When tetragonal ordered NbW0.5Mo0.5 [P4mm] is calculated with HSEsol, the theoretical band gap is 0.0 eV.
We ran HISS on trigonal TaWSe3Te [P3m1] (+1.5% shear strain between [0001] and [1-100]) and found that its theoretical band gap is 0.0 eV.
When monoclinic Cd3PBrI2 [Pm] (+0.75% uniaxial strain along [010]) is calculated with DSH, the theoretical band gap is 2.9 eV.
When triclinic ordered Ag2HgSiTe2.5Se1.5 [P1] is calculated with r2SCANh+SOC (remark: doubtful: this method may have relaxed the cell to another structure than the given one), the theoretical band gap is 1.3 eV.